DFT results

With optB88-vdW on rev-vdW-DF2 geometries, we obtain for an ordered monolayer of the thiol C6H6S (R-SH → RS* + ½ H2, R = phenyl) on bare Ni(111) (4.81 molecules per nm², 2 per cell) (remark: not checked against measurements; uncertain by about 0.2 μB) a change in the ferromagnetic slab's spin moment on coating of -0.4 μB per molecule.
With optB88-vdW on rev-vdW-DF2 geometries, we obtain for an ordered monolayer of the phosphonic acid C10H6F17O3P (R-PO(OH)2 → RPO3* + H2, R = 1H,1H,2H,2H-perfluorodecyl) on bare Co(0001) substrate (packing density 2.72 molecules/nm², 1 per supercell) (remark: not checked against measurements; uncertain by about 0.2 μB) a change in the ferromagnetic slab's spin moment on coating of 0.0 μB per molecule.